{"compound": "Mo₃V₂Li₅O₁₀", "space_group": "C2/m", "method": "r2SCAN+U+rVV10", "average volume per atom [Å^3/atom]": 9.6}
{"compound": "CuFeO(AsO4)", "space_group": "C2/c", "method": "a study of an altermagnet's splitting in HSE06 (with r2SCAN's k-mesh correction)", "remark": "from a coarse k-mesh", "average altermagnetic splitting ⟨ΔE⟩ from HSE06 [eV]": 0.086}